| Compound | Symmetry | Theory | Minimum calcium–bismuth bond distance d_min [Å] |
|---|---|---|---|
| Ca4Bi3 | I-43d | r²SCAN+rVV10 | 3.23 |